First-principles data

compound; symmetry; case; functional; result; lab value
laitakarite (Bi4Se3); R-3m; -; scattering in proportion to the density of states in r2SCAN with spin-orbit coupling; "Seebeck coefficient S at 300 K and zero doping for a scattering rate proportional to the density of states 9 uV/K; Seebeck coefficient α with DOS-proportional scattering at an n-type carrier density of 10²⁰ cm⁻³ and 300 K 10 uV/K; thermopower at p = 10²⁰ cm⁻³ and T = 300 K with a scattering rate proportional to the density of states 9 uV/K"; -
BaMg(CO3)2; R-3; -; r²SCAN; "density 3.84 g/cm^3; signed distance to the hull of all other phases (positive above) 2 meV/atom; cohesion energy 5.93 eV per atom"; BaMg(CO3)2 (norsethite, R32): density 3.84 g/cm³ (calculated from lattice constants, X-ray density)
LaBiS3; P21/m; temperature: 300; Boltzmann equation in PET-MAD, on a structure that the potential relaxed and DFT didn't; "relative coherence contribution to the lattice thermal conductivity at 300 K (BTE, machine-learned potential) 23 %; fractional four-phonon scattering rate Γ4/Γ_tot of heat-carrying phonons at 300 K from the Boltzmann transport equation (BTE) using an ML interatomic potential 8 %; phonon mean free path at 50% cumulative lattice thermal conductivity at 300 K (BTE, machine-learning potential) 12.0 nm"; -
CaPd2Al2; I4/mmm; -; r²SCAN; volume 18.9 A^3/atom; -
CsZnF3; P63/mmc; -; r²SCAN; "optical permittivity ε_opt 2.26; minimum optical phonon frequency at q = 0 31 cm⁻¹; highest Γ-point phonon frequency including LO–TO splitting 437 cm⁻¹"; -
pyrite-type PtP2; Pa-3; -; time-dependent r2SCAN; main EELS peak energy (TDDFT) 22.8 eV; -
BaMn2As2; I4/mmm; -; r2SCAN+rVV10; magnetization M 0.00 Bohr magnetons per atom; -
NaCrTe2; P-3m1; -; r2SCAN, averaged at 300 K; avg. mh* 0.84 m_0; -
CsTlSn2Te4; I222; -; r2SCAN+rVV10; "density 6.10 g/cm^3; signed distance to the hull of all other phases (positive above) 46 meV/atom; cohesion energy 2.99 eV per atom"; -
Ac3RhIr2Sn3; P-62m; -; r²SCAN; volume 24.7 A^3/atom; -
RaBaPt2; Amm2; -; r²SCAN; "density 10.21 g/cm^3; cohesion energy 4.49 eV per atom; density of states at the Fermi level 0.11 per eV per atom"; -
Pd4PtInP; P4/mmm; -; PBEsol; resistivity ρ at 300 K 12.7 μΩ·cm; -